Relaxed structures from a DFT study of RhCl(PF3)2 adsorbed on Rh(211) precovered with 4.5 Si per nm²

They can include metastable forms and reference structures, such as a clean host or a free molecule. Learned potentials proposed many of the starting structures, and made any amorphous part.

A slab (ClF6P2Rh121Si8), relaxed in rev-vdW-DF2 with the first 60 atoms held:
138
Lattice="13.4753 0 0 -2.6951 13.2031 0 0 0 27.5" pbc="T T F"
Rh 6.738 0 6
Rh -0.27 1.32 6
Rh 6.199 2.641 6
Rh -0.808 3.961 6
Rh 5.66 5.281 6
Rh -1.347 6.601 6
Rh 5.121 7.922 6
Rh -1.887 9.242 6
Rh 4.582 10.562 6
Rh -2.426 11.883 6
Rh 2.156 0.44 6.778
Rh 8.624 1.76 6.778
Rh 1.617 3.081 6.778
Rh 8.085 4.401 6.778
Rh 1.078 5.721 6.778
Rh 7.546 7.042 6.778
Rh 0.539 8.362 6.778
Rh 7.007 9.682 6.778
Rh 0 11.002 6.778
Rh 6.468 12.323 6.778
Rh 11.05 0.88 7.556
Rh 4.043 2.2 7.556
Rh 10.511 3.521 7.556
Rh 3.504 4.841 7.556
Rh 9.972 6.161 7.556
Rh 2.965 7.482 7.556
Rh 9.433 8.802 7.556
Rh 2.426 10.122 7.556
Rh 8.894 11.443 7.556
Rh 1.887 12.763 7.556
Rh 0 0 8.334
Rh 6.468 1.32 8.334
Rh -0.539 2.641 8.334
Rh 5.929 3.961 8.334
Rh -1.078 5.281 8.334
Rh 5.39 6.601 8.334
Rh -1.617 7.922 8.334
Rh 4.851 9.242 8.334
Rh -2.156 10.562 8.334
Rh 4.312 11.883 8.334
Rh 8.894 0.44 9.112
Rh 1.887 1.76 9.112
Rh 8.355 3.081 9.112
Rh 1.347 4.401 9.112
Rh 7.816 5.721 9.112
Rh 0.808 7.042 9.112
Rh 7.277 8.362 9.112
Rh 0.27 9.682 9.112
Rh 6.738 11.002 9.112
Rh -0.269 12.323 9.112
Rh 4.312 0.88 9.89
Rh 10.78 2.2 9.89
Rh 3.773 3.521 9.89
Rh 10.241 4.841 9.89
Rh 3.234 6.161 9.89
Rh 9.702 7.482 9.89
Rh 2.695 8.802 9.89
Rh 9.163 10.122 9.89
Rh 2.156 11.443 9.89
Rh 8.624 12.763 9.89
Rh 13.185 1.328 10.607
Rh 6.185 2.624 10.601
Rh 12.647 3.961 10.584
Rh 5.639 5.275 10.582
Rh 12.119 6.595 10.614
Rh 5.103 7.923 10.585
Rh 11.576 9.232 10.588
Rh 4.564 10.574 10.602
Rh 11.032 11.881 10.59
Rh 4.021 13.198 10.58
Rh 2.129 0.435 11.445
Rh 8.592 1.757 11.436
Rh 1.596 3.073 11.433
Rh 8.058 4.396 11.448
Rh 1.053 5.721 11.435
Rh -0.03 10.992 11.444
Rh 6.443 12.316 11.436
Rh 7.52 7.037 11.451
Rh 0.515 8.362 11.467
Rh 6.985 9.677 11.453
Rh 11.048 0.88 12.189
Rh 4.016 2.175 12.243
Rh 10.487 3.525 12.195
Rh 3.498 4.839 12.198
Rh 9.949 6.16 12.202
Rh 2.935 7.487 12.213
Rh 9.41 8.785 12.202
Rh 2.392 10.129 12.238
Rh 8.866 11.44 12.203
Rh 1.874 12.762 12.197
Rh 0.014 0.022 12.945
Rh 6.469 1.274 12.946
Rh 5.938 3.953 12.925
Rh 5.405 6.601 12.916
Rh 4.862 9.257 12.932
Rh 11.313 10.545 12.925
Rh 4.309 11.93 12.948
Rh -0.537 2.69 12.953
Rh -1.063 5.241 12.957
Rh -1.6 7.92 12.975
Rh 8.934 0.448 13.74
Rh 1.384 4.411 13.733
Rh -0.327 12.303 13.782
Rh 1.818 1.782 13.88
Rh 8.268 3.035 13.877
Rh 7.772 5.704 13.884
Rh 0.76 7 13.863
Rh 7.217 8.345 13.882
Rh 0.225 9.664 13.926
Rh 6.665 11.019 13.874
Rh 4.288 0.884 14.542
Rh 10.773 2.217 14.462
Rh 3.858 3.539 14.545
Rh 10.221 4.814 14.471
Rh 3.334 6.177 14.546
Rh 2.783 8.816 14.539
Rh 9.155 10.121 14.494
Rh 2.174 11.441 14.523
Rh 9.771 7.481 14.575
Rh 8.705 12.794 14.56
Si 13.028 1.437 14.928
Si 6.075 2.494 14.906
Si 5.578 5.241 14.942
Si 11.986 6.419 14.919
Si 5.03 7.918 14.937
Si 4.44 10.652 14.907
Si 10.876 11.837 14.911
Si 11.376 9.226 14.985
Rh -0.809 10.791 16.271
Cl 1.396 12.631 16.474
F 1.9 8.882 17.181
P 0.396 9.312 17.454
F -0.212 7.871 17.647
P -2.021 11.602 17.922
F 9.941 11.179 18.036
F -2.201 13.164 18.073
F 0.602 9.666 18.977
F -1.612 11.299 19.414

A slab (ClF6P2Rh121Si8), relaxed in rev-vdW-DF2 with the first 60 atoms held:
138
Lattice="13.4753 0 0 -2.6951 13.2031 0 0 0 27.5" pbc="T T F"
Rh 6.738 0 6
Rh -0.27 1.32 6
Rh 6.199 2.641 6
Rh -0.808 3.961 6
Rh 5.66 5.281 6
Rh -1.347 6.601 6
Rh 5.121 7.922 6
Rh -1.887 9.242 6
Rh 4.582 10.562 6
Rh -2.426 11.883 6
Rh 2.156 0.44 6.778
Rh 8.624 1.76 6.778
Rh 1.617 3.081 6.778
Rh 8.085 4.401 6.778
Rh 1.078 5.721 6.778
Rh 7.546 7.042 6.778
Rh 0.539 8.362 6.778
Rh 7.007 9.682 6.778
Rh 0 11.002 6.778
Rh 6.468 12.323 6.778
Rh 11.05 0.88 7.556
Rh 4.043 2.2 7.556
Rh 10.511 3.521 7.556
Rh 3.504 4.841 7.556
Rh 9.972 6.161 7.556
Rh 2.965 7.482 7.556
Rh 9.433 8.802 7.556
Rh 2.426 10.122 7.556
Rh 8.894 11.443 7.556
Rh 1.887 12.763 7.556
Rh 0 0 8.334
Rh 6.468 1.32 8.334
Rh -0.539 2.641 8.334
Rh 5.929 3.961 8.334
Rh -1.078 5.281 8.334
Rh 5.39 6.601 8.334
Rh -1.617 7.922 8.334
Rh 4.851 9.242 8.334
Rh -2.156 10.562 8.334
Rh 4.312 11.883 8.334
Rh 8.894 0.44 9.112
Rh 1.887 1.76 9.112
Rh 8.355 3.081 9.112
Rh 1.347 4.401 9.112
Rh 7.816 5.721 9.112
Rh 0.808 7.042 9.112
Rh 7.277 8.362 9.112
Rh 0.27 9.682 9.112
Rh 6.738 11.002 9.112
Rh -0.269 12.323 9.112
Rh 4.312 0.88 9.89
Rh 10.78 2.2 9.89
Rh 3.773 3.521 9.89
Rh 10.241 4.841 9.89
Rh 3.234 6.161 9.89
Rh 9.702 7.482 9.89
Rh 2.695 8.802 9.89
Rh 9.163 10.122 9.89
Rh 2.156 11.443 9.89
Rh 8.624 12.763 9.89
Rh 6.717 0 10.588
Rh 13.182 1.331 10.604
Rh 6.186 2.625 10.602
Rh 12.645 3.96 10.583
Rh 5.64 5.279 10.586
Rh 12.114 6.586 10.602
Rh 5.11 7.916 10.6
Rh 11.575 9.235 10.582
Rh 4.568 10.575 10.602
Rh 11.032 11.881 10.581
Rh 2.128 0.433 11.446
Rh 8.595 1.755 11.43
Rh 1.591 3.075 11.436
Rh 8.056 4.401 11.442
Rh 1.053 5.721 11.436
Rh -0.03 10.997 11.449
Rh 6.447 12.312 11.432
Rh 7.524 7.035 11.465
Rh 0.516 8.356 11.451
Rh 6.986 9.675 11.453
Rh 11.037 0.898 12.232
Rh 4.017 2.188 12.19
Rh 10.497 3.522 12.198
Rh 3.495 4.851 12.195
Rh 9.944 6.141 12.238
Rh 2.941 7.483 12.218
Rh 9.409 8.788 12.211
Rh 2.402 10.111 12.202
Rh 8.866 11.435 12.212
Rh 1.872 12.755 12.195
Rh 0.001 0.01 12.921
Rh -0.535 2.688 12.948
Rh 5.925 3.955 12.928
Rh -1.6 7.915 12.933
Rh 4.861 9.263 12.94
Rh -2.156 10.555 12.915
Rh 6.481 1.272 12.971
Rh -1.061 5.246 12.952
Rh 5.415 6.594 12.952
Rh 4.306 11.922 12.958
Rh 8.917 0.433 13.733
Rh 1.366 4.416 13.734
Rh 8.288 3.054 13.774
Rh 1.813 1.759 13.889
Rh 7.768 5.702 13.932
Rh 0.77 7.006 13.868
Rh 7.229 8.358 13.874
Rh 0.224 9.668 13.883
Rh 6.676 11.008 13.87
Rh -0.354 12.308 13.882
Rh 4.271 0.862 14.472
Rh 10.785 2.19 14.531
Rh 3.775 3.501 14.489
Rh 10.259 4.846 14.523
Rh 9.788 7.498 14.541
Rh 2.761 8.837 14.547
Rh 9.242 10.137 14.548
Rh 2.132 11.456 14.471
Rh 8.708 12.778 14.544
Rh 3.342 6.175 14.586
Si 13.054 1.403 14.905
Si 6 2.509 14.897
Si 12.036 6.469 14.909
Si 5.006 7.938 14.928
Si 11.499 9.208 14.938
Si 4.398 10.672 14.929
Si 10.94 11.879 14.937
Si 5.488 5.153 14.99
Rh 7.31 4.197 16.236
Cl 10.075 3.436 16.476
F 9.013 6.944 17.278
P 7.754 6.004 17.479
F 6.653 7.124 17.61
F 7.027 1.294 17.761
P 6.67 2.829 17.846
F 5.136 2.699 18.176
F 7.971 5.748 19.02
F 7.187 3.074 19.314

A slab (ClF6P2Rh121Si8), relaxed in rev-vdW-DF2 with the first 60 atoms held:
138
Lattice="13.4753 0 0 -2.6951 13.2031 0 0 0 27.5" pbc="T T F"
Rh 6.738 0 6
Rh -0.27 1.32 6
Rh 6.199 2.641 6
Rh -0.808 3.961 6
Rh 5.66 5.281 6
Rh -1.347 6.601 6
Rh 5.121 7.922 6
Rh -1.887 9.242 6
Rh 4.582 10.562 6
Rh -2.426 11.883 6
Rh 2.156 0.44 6.778
Rh 8.624 1.76 6.778
Rh 1.617 3.081 6.778
Rh 8.085 4.401 6.778
Rh 1.078 5.721 6.778
Rh 7.546 7.042 6.778
Rh 0.539 8.362 6.778
Rh 7.007 9.682 6.778
Rh 0 11.002 6.778
Rh 6.468 12.323 6.778
Rh 11.05 0.88 7.556
Rh 4.043 2.2 7.556
Rh 10.511 3.521 7.556
Rh 3.504 4.841 7.556
Rh 9.972 6.161 7.556
Rh 2.965 7.482 7.556
Rh 9.433 8.802 7.556
Rh 2.426 10.122 7.556
Rh 8.894 11.443 7.556
Rh 1.887 12.763 7.556
Rh 0 0 8.334
Rh 6.468 1.32 8.334
Rh -0.539 2.641 8.334
Rh 5.929 3.961 8.334
Rh -1.078 5.281 8.334
Rh 5.39 6.601 8.334
Rh -1.617 7.922 8.334
Rh 4.851 9.242 8.334
Rh -2.156 10.562 8.334
Rh 4.312 11.883 8.334
Rh 8.894 0.44 9.112
Rh 1.887 1.76 9.112
Rh 8.355 3.081 9.112
Rh 1.347 4.401 9.112
Rh 7.816 5.721 9.112
Rh 0.808 7.042 9.112
Rh 7.277 8.362 9.112
Rh 0.27 9.682 9.112
Rh 6.738 11.002 9.112
Rh -0.269 12.323 9.112
Rh 4.312 0.88 9.89
Rh 10.78 2.2 9.89
Rh 3.773 3.521 9.89
Rh 10.241 4.841 9.89
Rh 3.234 6.161 9.89
Rh 9.702 7.482 9.89
Rh 2.695 8.802 9.89
Rh 9.163 10.122 9.89
Rh 2.156 11.443 9.89
Rh 8.624 12.763 9.89
Rh 13.184 1.331 10.598
Rh 6.19 2.622 10.6
Rh 12.644 3.959 10.58
Rh 5.64 5.28 10.592
Rh 12.117 6.582 10.602
Rh 5.102 7.924 10.593
Rh 11.576 9.235 10.588
Rh 4.567 10.576 10.604
Rh 11.033 11.882 10.586
Rh 4.026 13.189 10.597
Rh 2.131 0.434 11.443
Rh 8.593 1.754 11.432
Rh 1.594 3.073 11.434
Rh 8.057 4.396 11.447
Rh 1.05 5.716 11.438
Rh 0.513 8.355 11.448
Rh 6.985 9.679 11.448
Rh -0.027 10.999 11.443
Rh 6.443 12.31 11.442
Rh 7.52 7.04 11.458
Rh 11.045 0.872 12.19
Rh 4.02 2.197 12.204
Rh 10.48 3.523 12.192
Rh 3.501 4.84 12.2
Rh 9.936 6.166 12.226
Rh 2.933 7.472 12.2
Rh 9.414 8.79 12.202
Rh 2.402 10.12 12.186
Rh 8.871 11.428 12.242
Rh 1.874 12.758 12.195
Rh 0.005 0.024 12.918
Rh -0.536 2.684 12.941
Rh 5.94 3.949 12.934
Rh 5.414 6.61 12.944
Rh 11.858 7.899 12.932
Rh 4.848 9.273 12.943
Rh 11.309 10.558 12.915
Rh 6.47 1.272 12.951
Rh 12.403 5.231 12.95
Rh 4.322 11.92 13.011
Rh 8.933 0.448 13.732
Rh 1.385 4.406 13.734
Rh 7.239 8.379 13.807
Rh 1.827 1.771 13.879
Rh 8.266 3.035 13.877
Rh 7.771 5.699 13.886
Rh 0.732 6.983 13.877
Rh 0.213 9.669 13.864
Rh 6.721 11.024 13.875
Rh -0.356 12.314 13.874
Rh 4.289 0.856 14.473
Rh 10.781 2.226 14.457
Rh 3.856 3.52 14.545
Rh 10.225 4.803 14.474
Rh 2.656 8.801 14.477
Rh 2.092 11.442 14.475
Rh 3.319 6.181 14.564
Rh 9.807 7.482 14.642
Rh 9.287 10.141 14.631
Rh 8.73 12.826 14.551
Si 13.052 1.451 14.925
Si 6.064 2.465 14.922
Si 5.565 5.229 14.944
Si 12 6.416 14.921
Si 4.913 7.945 14.917
Si 11.568 9.2 14.914
Si 10.953 11.9 14.928
Si 4.262 10.58 14.958
Rh 6.06 9.698 16.244
Cl 8.54 8.713 16.503
F 5.733 12.978 16.763
P 6.487 11.668 17.221
F 7.943 12.264 17.393
P 5.213 8.582 17.951
F 3.649 8.466 18.095
F 5.583 7.061 18.15
F 6.073 11.752 18.744
F 5.532 9.063 19.418

A slab (ClF6P2Rh121Si8), relaxed in rev-vdW-DF2 with the first 60 atoms held:
138
Lattice="13.4753 0 0 -2.6951 13.2031 0 0 0 27.5" pbc="T T F"
Rh 6.738 0 6
Rh -0.27 1.32 6
Rh 6.199 2.641 6
Rh -0.808 3.961 6
Rh 5.66 5.281 6
Rh -1.347 6.601 6
Rh 5.121 7.922 6
Rh -1.887 9.242 6
Rh 4.582 10.562 6
Rh -2.426 11.883 6
Rh 2.156 0.44 6.778
Rh 8.624 1.76 6.778
Rh 1.617 3.081 6.778
Rh 8.085 4.401 6.778
Rh 1.078 5.721 6.778
Rh 7.546 7.042 6.778
Rh 0.539 8.362 6.778
Rh 7.007 9.682 6.778
Rh 0 11.002 6.778
Rh 6.468 12.323 6.778
Rh 11.05 0.88 7.556
Rh 4.043 2.2 7.556
Rh 10.511 3.521 7.556
Rh 3.504 4.841 7.556
Rh 9.972 6.161 7.556
Rh 2.965 7.482 7.556
Rh 9.433 8.802 7.556
Rh 2.426 10.122 7.556
Rh 8.894 11.443 7.556
Rh 1.887 12.763 7.556
Rh 0 0 8.334
Rh 6.468 1.32 8.334
Rh -0.539 2.641 8.334
Rh 5.929 3.961 8.334
Rh -1.078 5.281 8.334
Rh 5.39 6.601 8.334
Rh -1.617 7.922 8.334
Rh 4.851 9.242 8.334
Rh -2.156 10.562 8.334
Rh 4.312 11.883 8.334
Rh 8.894 0.44 9.112
Rh 1.887 1.76 9.112
Rh 8.355 3.081 9.112
Rh 1.347 4.401 9.112
Rh 7.816 5.721 9.112
Rh 0.808 7.042 9.112
Rh 7.277 8.362 9.112
Rh 0.27 9.682 9.112
Rh 6.738 11.002 9.112
Rh -0.269 12.323 9.112
Rh 4.312 0.88 9.89
Rh 10.78 2.2 9.89
Rh 3.773 3.521 9.89
Rh 10.241 4.841 9.89
Rh 3.234 6.161 9.89
Rh 9.702 7.482 9.89
Rh 2.695 8.802 9.89
Rh 9.163 10.122 9.89
Rh 2.156 11.443 9.89
Rh 8.624 12.763 9.89
Rh 13.184 1.331 10.597
Rh 6.19 2.622 10.6
Rh 12.644 3.959 10.58
Rh 5.64 5.28 10.592
Rh 12.117 6.582 10.602
Rh 5.102 7.924 10.593
Rh 11.576 9.235 10.588
Rh 4.567 10.576 10.604
Rh 11.033 11.882 10.586
Rh 4.026 13.189 10.597
Rh 2.131 0.434 11.443
Rh 8.593 1.754 11.432
Rh 1.594 3.073 11.434
Rh 8.057 4.396 11.447
Rh 1.05 5.716 11.438
Rh 0.513 8.355 11.448
Rh 6.985 9.679 11.448
Rh -0.027 10.999 11.443
Rh 6.443 12.31 11.442
Rh 7.52 7.04 11.457
Rh 11.045 0.872 12.19
Rh 4.02 2.197 12.204
Rh 10.48 3.523 12.192
Rh 3.502 4.84 12.2
Rh 9.936 6.166 12.226
Rh 2.933 7.472 12.2
Rh 9.413 8.79 12.202
Rh 2.402 10.12 12.186
Rh 8.871 11.428 12.242
Rh 1.874 12.758 12.195
Rh 0.005 0.024 12.918
Rh -0.536 2.684 12.941
Rh 5.94 3.949 12.934
Rh 5.414 6.61 12.944
Rh 11.858 7.899 12.932
Rh 4.848 9.273 12.943
Rh 11.309 10.558 12.915
Rh 6.47 1.272 12.95
Rh 12.403 5.231 12.95
Rh 4.322 11.92 13.011
Rh 8.933 0.448 13.732
Rh 1.385 4.406 13.734
Rh 7.239 8.379 13.807
Rh 1.827 1.771 13.879
Rh 8.266 3.034 13.877
Rh 7.771 5.699 13.886
Rh 0.732 6.983 13.876
Rh 0.213 9.669 13.864
Rh 6.721 11.024 13.874
Rh -0.356 12.314 13.874
Rh 4.289 0.856 14.472
Rh 10.781 2.226 14.457
Rh 3.856 3.52 14.545
Rh 10.225 4.803 14.474
Rh 2.656 8.801 14.477
Rh 2.092 11.442 14.474
Rh 3.319 6.181 14.564
Rh 9.807 7.481 14.642
Rh 9.288 10.141 14.632
Rh 8.731 12.826 14.551
Si 13.052 1.451 14.925
Si 6.064 2.465 14.922
Si 5.565 5.228 14.944
Si 12 6.416 14.921
Si 4.912 7.945 14.917
Si 11.569 9.2 14.913
Si 10.953 11.901 14.928
Si 4.261 10.58 14.958
Rh 6.062 9.698 16.242
Cl 8.541 8.709 16.503
F 5.743 12.98 16.76
P 6.488 11.666 17.222
F 7.946 12.254 17.403
P 5.225 8.576 17.95
F 5.613 7.058 18.146
F 3.664 8.442 18.097
F 6.064 11.752 18.742
F 5.541 9.058 19.416

A slab (ClF6P2Rh121Si8), relaxed in rev-vdW-DF2 with the first 60 atoms held:
138
Lattice="13.4753 0 0 -2.6951 13.2031 0 0 0 27.5" pbc="T T F"
Rh 6.738 0 6
Rh -0.27 1.32 6
Rh 6.199 2.641 6
Rh -0.808 3.961 6
Rh 5.66 5.281 6
Rh -1.347 6.601 6
Rh 5.121 7.922 6
Rh -1.887 9.242 6
Rh 4.582 10.562 6
Rh -2.426 11.883 6
Rh 2.156 0.44 6.778
Rh 8.624 1.76 6.778
Rh 1.617 3.081 6.778
Rh 8.085 4.401 6.778
Rh 1.078 5.721 6.778
Rh 7.546 7.042 6.778
Rh 0.539 8.362 6.778
Rh 7.007 9.682 6.778
Rh 0 11.002 6.778
Rh 6.468 12.323 6.778
Rh 11.05 0.88 7.556
Rh 4.043 2.2 7.556
Rh 10.511 3.521 7.556
Rh 3.504 4.841 7.556
Rh 9.972 6.161 7.556
Rh 2.965 7.482 7.556
Rh 9.433 8.802 7.556
Rh 2.426 10.122 7.556
Rh 8.894 11.443 7.556
Rh 1.887 12.763 7.556
Rh 0 0 8.334
Rh 6.468 1.32 8.334
Rh -0.539 2.641 8.334
Rh 5.929 3.961 8.334
Rh -1.078 5.281 8.334
Rh 5.39 6.601 8.334
Rh -1.617 7.922 8.334
Rh 4.851 9.242 8.334
Rh -2.156 10.562 8.334
Rh 4.312 11.883 8.334
Rh 8.894 0.44 9.112
Rh 1.887 1.76 9.112
Rh 8.355 3.081 9.112
Rh 1.347 4.401 9.112
Rh 7.816 5.721 9.112
Rh 0.808 7.042 9.112
Rh 7.277 8.362 9.112
Rh 0.27 9.682 9.112
Rh 6.738 11.002 9.112
Rh -0.269 12.323 9.112
Rh 4.312 0.88 9.89
Rh 10.78 2.2 9.89
Rh 3.773 3.521 9.89
Rh 10.241 4.841 9.89
Rh 3.234 6.161 9.89
Rh 9.702 7.482 9.89
Rh 2.695 8.802 9.89
Rh 9.163 10.122 9.89
Rh 2.156 11.443 9.89
Rh 8.624 12.763 9.89
Rh 13.185 1.329 10.607
Rh 6.185 2.623 10.601
Rh 12.647 3.961 10.584
Rh 5.639 5.275 10.582
Rh 12.119 6.595 10.614
Rh 5.103 7.923 10.585
Rh 11.576 9.232 10.588
Rh 4.564 10.574 10.603
Rh 11.032 11.881 10.59
Rh 4.021 13.198 10.581
Rh 2.129 0.435 11.444
Rh 8.593 1.757 11.436
Rh 1.596 3.073 11.433
Rh 8.058 4.396 11.447
Rh 1.052 5.721 11.435
Rh -0.03 10.992 11.444
Rh 6.443 12.316 11.436
Rh 7.52 7.037 11.451
Rh 0.515 8.361 11.465
Rh 6.984 9.677 11.453
Rh 11.048 0.88 12.189
Rh 4.016 2.175 12.243
Rh 10.488 3.525 12.196
Rh 3.498 4.838 12.198
Rh 9.948 6.16 12.201
Rh 2.936 7.487 12.213
Rh 9.41 8.785 12.202
Rh 2.393 10.129 12.238
Rh 8.865 11.44 12.203
Rh 1.874 12.762 12.198
Rh 0.014 0.023 12.945
Rh 6.47 1.274 12.947
Rh 5.938 3.952 12.925
Rh 5.405 6.601 12.916
Rh 4.862 9.257 12.933
Rh 11.312 10.545 12.924
Rh 4.309 11.93 12.95
Rh -0.537 2.69 12.953
Rh -1.063 5.242 12.959
Rh -1.6 7.919 12.974
Rh 8.934 0.448 13.74
Rh 1.384 4.411 13.733
Rh -0.327 12.303 13.781
Rh 1.818 1.782 13.88
Rh 8.268 3.036 13.877
Rh 7.773 5.704 13.884
Rh 0.76 7.001 13.861
Rh 7.217 8.345 13.882
Rh 0.226 9.665 13.916
Rh 6.665 11.019 13.875
Rh 4.289 0.884 14.542
Rh 10.773 2.218 14.462
Rh 3.858 3.539 14.545
Rh 10.222 4.815 14.471
Rh 3.335 6.177 14.545
Rh 2.785 8.816 14.54
Rh 9.156 10.121 14.494
Rh 2.173 11.439 14.526
Rh 9.77 7.48 14.574
Rh 8.705 12.794 14.56
Si 13.028 1.437 14.929
Si 6.075 2.494 14.906
Si 5.578 5.241 14.942
Si 11.99 6.422 14.926
Si 5.032 7.918 14.938
Si 4.439 10.652 14.908
Si 10.876 11.838 14.91
Si 11.377 9.222 14.983
Rh -0.806 10.787 16.263
Cl 1.396 12.635 16.474
F 1.761 8.631 17.112
P 0.377 9.316 17.477
F -0.392 8.011 17.91
P -2.019 11.573 17.924
F 9.937 11.167 18.021
F -2.178 13.131 18.12
F 0.808 9.819 18.908
F -1.619 11.215 19.407
